First-principles data

With r²SCAN+rVV10, we obtain for SiAsTe3 (R-3) (at 300 K) a cubic-to-harmonic force ratio in percent at classical thermal displacements of 18, a Γ_4ph as a percentage of Γ_total for heat-carrying phonons of 10 and a coherence contribution to lattice thermal conductivity in percent of 10.
With HSE06 + spin-orbit coupling, we obtain for n-type carriers in LaInOSe2 (No. 129) a peak relaxation-time-normalized power factor at 300 K with S at least 100 μV K⁻¹ in absolute value of 4.4 ×10¹⁰ W/(m K² s).